PET-OMat-S (machine-learned potential) gives tetragonal barium peroxide (-1.5% uniaxial strain along [110]) a strain energy per atom of 1.508 meV atom⁻¹ and a σ (uniaxial, tension positive) of -1.891 GPa.
PET-OMat-S (machine-learned potential) predicts that CaMnBi2 (I-4m2) (+4.5% uniaxial strain along [100]) has a strain energy per atom of 9.037 meV atom⁻¹ and a σ (uniaxial, tension positive) of 2.388 GPa.
CHGNet 0.3.0 (machine-learned potential) gives NiPtCo (Imm2) (+1.5% uniaxial strain along [100], other dimensions held) a strain energy per atom of 2.294 meV atom⁻¹ and a σ (uniaxial, tension positive) of 3.878 GPa.
SevenNet-0 (machine-learned potential) predicts that an ultrathin sheet of tin selenide (-2% biaxial strain in its plane) (remark: doubtful) has a strain energy per atom of 6.285 meV atom⁻¹ and an avg. in-plane σ2D (tension > 0) of -1.217 N/m.
SevenNet-0 (machine-learned potential) gives titanium dioxide (P6_422) (-2% biaxial strain in the (0001) plane) a strain energy per atom of 2.580 meV atom⁻¹ and an average in-plane normal stress (+ tensile, − compressive) of -1.060 GPa.
PBE gives indium antimonide (-1% uniaxial strain along [110]) a strain energy per atom of 0.534 meV atom⁻¹ and a σ (uniaxial, tension positive) of -0.497 GPa.
CHGNet 0.3.0 (machine-learned potential) gives Ti4C3N (R-3m) (+1.2% biaxial strain in the (0001) plane) a strain energy per atom of 3.254 meV atom⁻¹ and an average in-plane normal stress (+ tensile, − compressive) of 4.168 GPa.
GFN1-xTB (tight binding) predicts that ordered Ge0.1Si0.9 (Imm2) (+4.5% shear strain between [100] and [001]) has a strain energy per atom of 7.950 meV atom⁻¹ and a shear stress component of 2.523 GPa.
PET-OMat-S (machine-learned potential) gives VNbTiN3 (Imm2) (+3.38% shear strain between [100] and [001]) a strain energy per atom of 6.374 meV atom⁻¹ and a shear stress component of 6.009 GPa.
PET-OMAD-S (machine-learned potential) gives WNbSi4 (Amm2) (+2.4% biaxial strain in the (010) plane) a strain energy per atom of 15.24 meV atom⁻¹ and an average in-plane normal stress (+ tensile, − compressive) of 6.957 GPa.
CHGNet 0.3.0 (machine-learned potential) gives ordered GaAs0.8Sb0.2 (Imm2) (+0.5% biaxial strain in the (010) plane) a strain energy per atom of 0.154 meV atom⁻¹ and an average in-plane normal stress (+ tensile, − compressive) of 0.196 GPa.
PET-OMat-S (machine-learned potential) predicts that an ultrathin sheet of Ta3S5Te (+4% biaxial strain in its plane) has a strain energy per atom of 30.87 meV atom⁻¹ and an avg. in-plane σ2D (tension > 0) of 3.349 N/m.